DFT results

| Crystal | Case | Functional | Spin moment inside the atomic spheres of the sulfur at 7.54 fs [μ_B] | Spin moment inside the atomic spheres of the sulfur at 15.91 fs [μ_B] | Spin moment inside the atomic spheres of the sulfur at 24.18 fs [μ_B] | Spin moment inside the atomic spheres of the sulfur at 36.7 fs [μ_B] | Spin moment inside the atomic spheres of the sulfur at 52.91 fs [μ_B] | Spin moment inside the atomic spheres of the sulfur at 70.91 fs [μ_B] |
|---|---|---|---|---|---|---|---|---|
| monoclinic HfO2(-111):S (0.8 S per nm² in place of O, initially bare) | recoil ejection of S from the surface, outermost surface S, 3-fold coordinated to Hf, one run after a 8.819 eV kick straight out along the normal, lateral cell area 1.31 nm², 0 K | r2SCAN molecular dynamics | 0.00 | 0.00 | 0.00 | 0.33 | 0.78 | 0.86 |